First-principles data

We ran PET-OMAD-S (machine-learned potential) on W2Se3S in R3m (remark: doubtful: it includes the strain energy of another functional's geometry) and found that its formation enthalpy is -0.67 eV atom⁻¹.